## α-cristobalite SiO$_2$(101) surface with a coverage of 4.9 F/nm², etch step (*O)SiF3 + HF(g) + NH3(g) → *OH + NH3(g) + SiF4(g) (HF breaking the last Si-O back bond, with NH3 as the proton's relay; once the site has reacted with 2 HF), simulation box with 1.63 nm² in-plane area
HSE06-D3(BJ)//r2SCAN+rVV10 results
calculated E$_{gap}$ (thin slab, incl. surface states, before reaction): 8.10 eV
slab valence band maximum (VBM) including surface states, relative to vacuum, before reaction: -10.12 eV
vacuum-referenced lowest unoccupied eigenvalue of the slab prior to the step: -2.02 eV
calculated thin-slab E$_{gap}$ incl. surface states after reaction and desorption of any volatile product: 8.15 eV
highest occupied energy level of the slab relative to vacuum after the reaction step and removal of any gaseous product: -10.15 eV
E$_{LUMO}$ of the reacted slab (E$_{vac}$ = 0, any gas product removed): -1.99 eV